Simulation summary

α-cristobalite SiO2(101) with 4.9 single silanols per nm², Br atom (in Br2HHfO; bonded to Hf; one of 2 alike) of the adsorbed product of the step O-HfBr3* + H2O → O-HfBr2(OH)* + HBr (earlier: HfBr4 binds at O-H and loses Br as HBr), coverage 0.61 per nm² / PBEsol ΔSCF on r²SCAN+rVV10 geometries (remark: not checked against measurements; the product may have lower forms) / Br 3d5/2 binding energy shift relative to Br bonded to Hf in gas-phase HfBr4 -1.66 eV